{"compound": "product adduct in the gas-phase ligand-exchange reaction of WH₂(O)F₂ with BH₃ to give WH₃(O)F and BH₂F", "system": "spin singlet", "method": "ωB97X-V", "B-F distance (bond that the reaction forms) [Å]": 1.35, "B-F Mayer bond order (bond that the reaction forms)": 1.16}